First-principles data

[r2SCAN with HSE06 band edges] zircon-type ScVO4, Si at the vanadium position (remark: further charges may be stable): ZPL (e⁻ capture at q = 0) = 3.10 eV, d_FC (electron capture, initial charge state 0) = 1.02 eV, mean phonon energy ħω for electron capture at q = 0 = 63 meV, Huang–Rhys factor S (lower bound, electron capture, q = 0) = 16.1, classical barrier for electron capture by multiphonon emission at a center of charge 0 = 1.07 eV, vertical emission energy for radiative electron capture by the 0 state = 2.09 eV
[r2SCAN+rVV10 with HSE06 band edges] Re6Se7I4 (space group R3c, #161), Se vacancy, 18b site (0.07, 0.37, 0.17), in equilibrium with the compound's decomposition products: defect formation energy of the +2 charge state for E_F at the valence band edge = 1.92 eV, defect formation energy of the +1 charge state for E_F at the valence band edge = 1.50 eV, defect formation energy of the 0 charge state for E_F at the valence band edge = 1.78 eV, defect formation energy of the -1 charge state for E_F at the valence band edge = 3.92 eV
[DFT (r2SCAN)] inverse spinel MgGa2O4(100) (space group P4122, #91), a half-occupied layer of Ga2O4 termination above MgGa3O4, from the bulk band edges: electron affinity χ = 4.15 eV
[hybrid DFT (HSE06)] Ga7Te10(01-12) (space group R32, #155), Ga termination above Ga and Te, from the bulk band edges: electron affinity χ = 3.76 eV
[r2SCAN+rVV10] Mg2Cd3Se5 (space group I-4m2), (001) surface, ending in half a plane of Cd over Se, Mg, Se, Cd, Se and Mg, from the bulk band edges: ionization energy = 5.98 eV
[r2SCAN+rVV10 with HSE06 band edges] Ba2CaAl2As4 (space group C2/m), Pm on Ca's site, in the growth that favours it most: formation energy with the Fermi level at midgap = 0.01 eV
[DFT (r2SCAN)] LiNbO3-type ZnSnO3 (space group R3c), (0001) surface, ending in half a plane of Sn over Zn, from the bulk band edges: ionization energy = 6.57 eV
[DFT (r2SCAN)] B2 RuAl (space group Pm-3m, #221), dilute-limit Ba incorporation (remark: it replaces Al; with a chemical potential of -1.42 eV for the replaced atom): solution enthalpy referenced to the pure solute element = 4.69 eV